Task: estimate the ωB97M-V/C-PCM//B3LYP-D4 result for the aqueous cleavage of the Hf-O bond of Hf(OH)3-OSi(OH)3 (a cluster model of a silicate of Hf) by water (model with 3 extra explicit waters, bond hydrolysis in pure water) (remark: this method missed its lab check; the metal has fewer neighbors than in many solids, so may react far more easily than its film; the metal may hold too few waters; ωB97M-V's barriers on metals are below measured ones; forms with a further bridge, which can be much lower, were left out).
Answer: activation free energy at 25 °C (largest rise from the reactants or any earlier minimum) 65.2 kJ mol⁻¹ and per-bond log10 TST rate (rate in s⁻¹) in water alone at T = 25 °C 1.4

Q: What does PBEsol ΔSCF on r2SCAN+rVV10 geometries give for a C atom (in C9H17N2Zr; bonded to 3 H and N; one of 4 alike) of the adsorbed product of the step O-H* + ZrCp(NMe2)3 → O-Zr(C5H5)(NMe2)2* + HNMe2 on hydroxylated monoclinic ZrO2(-111), with 4.5 bridging OH per nm² (coverage 0.75 per nm²) (remark: its lab check passed, but had no case like this; the product may have lower forms)?
A: The C 1s XPS binding energy referred to the vacuum level of the surface before adsorption and calibrated to a single measured peak is 289.97 eV.